First-principles data

4H-SiC, complex of a Mg substitutional on Si and a P substitutional on C, most stable configuration of each charge state by HSE06 (remark: the spin is unsure; not checked against measurements) → relaxation volume (charge +1, Fermi level at the valence band top) 17.0 Å³, relaxation volume (charge +1, Fermi level at the conduction band bottom) 17.4 Å³, slope of the formation energy with tensile biaxial strain in the (001) plane (charge +1, Fermi level at the valence band top) -569 meV/%, slope of the formation energy with tensile strain under uniaxial stress along [100] (charge +1, Fermi level at the valence band top, minimum over orientations) -231 meV/%, slope of the formation energy with tensile strain under uniaxial stress along [100] (charge +1, Fermi level at the valence band top, maximum over orientations) -214 meV/%
α-Al2O3 in R-3c, interstitial Ta, in its lowest form at each charge by HSE06 (remark: not checked against measurements) → relaxation volume (charge +3, Fermi level at the valence band top) 26.0 Å³, relaxation volume (charge +3, Fermi level at the conduction band bottom) 50.6 Å³, slope of the formation energy with tensile biaxial strain in the (001) plane (charge +3, Fermi level at the valence band top) -302 meV/%, slope of the formation energy with tensile strain under uniaxial stress along [100] (charge +3, Fermi level at the valence band top) -106 meV/%